DFT results

PET-MAD-S 1.6 (machine-learned potential) gives K2Na3I5 in I4/mmm an average volume per atom of 37.8 A^3/atom. AM05 gives Sr3ReH7 in P6_3/mmc (+3% strain applied along the [0001] axis) an electron effective mass of 0.97 m₀. DFT-PBEsol predicts that V6PtPd in Pm-3 (+1.5% biaxial strain in (001), no Poisson relaxation) has an electronic density of states near the Fermi level (within about 0.2 eV) of 1.436 states/eV per atom, a ΔE vs. the undeformed cell of 9.575 meV per atom and a mean in-plane stress (negative in compression) of 7.529 GPa. DFT-PBEsol gives gamma-stannous fluoride in P4_12_12 an orientationally averaged effective hole mass (harmonic average) of 1.711 m₀. MACE-MPA-0 (machine-learned potential) predicts that SnPbGe2 in P-4m2 (-0.75% strain applied along the [100] axis) has a ΔE vs. the undeformed cell of 0.225 meV per atom and a uniaxial stress σ (positive in tension) of -0.325 GPa. DFT-PBE gives Co3Ni2Si10 in Immm (-3% biaxial strain in (100), no Poisson relaxation) (remark: doubtful: the k-mesh, or the interpolation on it, may be too coarse) an electronic density of states near the Fermi level (within about 0.4 eV) of 0.200 states/eV per atom. DFT (LDA) gives AuBiAsBr in R3m (+1.6% strain applied along the [1-100] axis) a computed energy gap of 0.00 eV. DFT-r2SCAN gives CdAl3 in P-6m2 a shear modulus (VRH average) of 27.52 GPa, a polycrystalline Young's modulus (Hill) of 73.86 GPa, a C11 of 113.9 GPa, a C12 of 60.70 GPa, a C13 of 60.83 GPa and a C33 of 107.9 GPa.